Task: estimate the rev-vdW-DF2 on r²SCAN+rVV10 geometries result for single In atom on freestanding monolayer 1H-MoS2 with a V_Mo defect (remark: the same calculation in r2SCAN+rVV10 missed its lab check).
Answer: binding energy (at its deepest site, against the free atom, positive if bound) 4.09 eV, energy relative to the free atom (at the transition state for passing through) -2.91 eV, energy relative to an adatom on the pristine sheet (at its deepest site) -2.82 eV and energy relative to an adatom on the pristine sheet (at the transition state for passing through) -1.64 eV